Computed values

compound & symmetry & case & functional & remark & result \\
\hline
diffusion of the pair of substitutional In and a vacancy on Ni sites in bulk CsCl-type NiAl & - & - & RPBE & not checked against measurements & diffusion barrier 2.35 eV \\
diffusion of the pair of substitutional Si and a vacancy on Al sites along the Σ5 (310)[001] symmetric tilt grain boundary in θ-CuAl2 & - & - & RPBE & not checked against measurements & migration energy along [001] 1.20 eV; migration energy along [1-30] 1.49 eV; lowest-direction migration energy relative to bulk 0.49 eV; migration barrier in the easiest direction minus the bulk's, plus the segregation energy -0.47 eV \\
diffusion of the interstitial H along the Σ5 (001) twist grain boundary in diamond-cubic Si & - & charge +1 & DD-PBE0 & not checked against measurements; no finite-size charge correction & migration energy along [310] 1.15 eV; migration energy along [-130] 0.92 eV; lowest-direction migration energy relative to bulk 0.46 eV \\
Mo3Si & Pm-3n & Ge diffusion by exchange with a vacancy, on Mo's site, paired with a vacancy of Mo & RPBE on r²SCAN geometries & not checked against measurements; an upper bound; activation energies built on it missed their lab check & 3D migration barrier 2.05 eV; energy of the highest solute–vacancy exchange transition state above the lowest-energy solute–vacancy pair 0.70 eV \\
NbSi2 & P6222 & Ag diffusion by exchange with a vacancy, on Nb's site, paired with a vacancy of Nb & PBEsol on r²SCAN geometries & not checked against measurements; an upper bound; activation energies built on it missed their lab check & 3D migration barrier 4.81 eV; energy of the highest solute–vacancy exchange transition state above the lowest-energy solute–vacancy pair 3.53 eV \\
RhSi & Pnma & Zn diffusion by exchange with a vacancy, on Si's site, paired with a vacancy of Si, axes b < a < c & RPBE on r²SCAN geometries & not checked against measurements; activation energies built on it missed their lab check & migration energy along [010] 0.74 eV; Em (3D), upper bound 1.63 eV; energy of the highest solute–vacancy exchange transition state above the lowest-energy solute–vacancy pair 0.55 eV \\
diffusion of the pair of substitutional S and a vacancy on Ni sites along the (111) twin boundary in MnP-type NiSi & - & - & r2SCAN meta-GGA & not checked against measurements; a lower path may exist & migration energy along [1-10] 2.45 eV; in-plane hopping barrier perpendicular to [1-10] 2.45 eV; lowest-direction migration energy relative to bulk 0.30 eV; migration barrier in the easiest direction minus the bulk's, plus the segregation energy -0.92 eV \\
Ni2Al3 & P-3m1 & Au migration by the vacancy mechanism, on Ni's site, paired with a vacancy of Ni & optB86b-vdW on r²SCAN geometries & not checked against measurements; the whole cell distorts, so it may depend on the cell's size; an upper bound; activation energies built on it missed their lab check & migration energy along [001] 2.65 eV; Em (3D), upper bound 2.77 eV; energy of the highest solute–vacancy exchange transition state above the lowest-energy solute–vacancy pair 2.33 eV \\